Calculated properties

CaB2C2 (No. 140) | PET-OMat-S (machine-learned potential) | G_VRH: 86.71 GPa | E_VRH: 212.1 GPa | single-crystal elastic constant C11: 406.9 GPa | single-crystal elastic constant C12: 206.8 GPa | single-crystal elastic constant C13: 19.72 GPa | single-crystal elastic constant C33: 124.5 GPa
Cd2SnSe3S (No. 1) | mBJ | calculated bandgap: 1.85 eV
TiNbMoAl (No. 99), (110) facet, 4.6 Å film | HSE06 hybrid DFT | near-Fermi-level density of states (DOS, window half-width ≈ 0.2 eV): 0.741 states/eV per atom
Al2B3P4As (No. 160), antimony dopant on a phosphorus site (next to 3 B), 1 in 16 | GW (G0W0@r2SCAN) | calculated width of the largest electronic gap close to E_F: 1.345 eV | calculated energy gap between occupied and unoccupied states: 1.345 eV
TaWN2 (No. 156), (11-20) facet, 6.0 Å film | HSE06 hybrid DFT (remark: doubtful: it includes the strain energy of another functional's geometry) | surface energy γ: 1.09 J/m²
TaMn2Ge (No. 225), (110) facet, 8.3 Å film | WC | near-Fermi-level density of states (DOS, window half-width ≈ 0.2 eV): 0.881 states/eV per atom | spin polarization near the Fermi level: -8.05 % | max. atomic spin moment m_s: 3.098 μ_B
Zr5FeZn4 (No. 123) | r2SCAN+rVV10 | atomic volume: 17.8 Å^3/atom
InAl2P2As (No. 186), (10-10) facet, 3.5 Å film | HSE06 hybrid DFT | calculated bandgap: 2.63 eV
Cd2Hg2SSe3 (No. 160), bromine dopant on a selenium site (next to 3 Cd and 1 Hg), 1 in 12 | optB88-vdW (remark: doubtful: it includes the strain energy of another functional's geometry) | substitutional energy: -0.14 eV
rhombohedral Po, (10-11) facet, 13.1 Å film | DFT-LDA (remark: doubtful) | work function φ: 4.75 eV
TaCu5, (101)-oriented film, about 10 Å thick ({301} on the underlying tetragonal axes) | HSE06 hybrid DFT | work function φ: 4.37 eV
Au12AgZn3 (No. 123), neutral gold vacancy (site 3 of 5), 32-atom cell | r2SCAN meta-GGA | mean radial displacement of the defect's first coordination shell (positive outward): -0.068 Å | maximum host-atom displacement Δr_max: 0.113 Å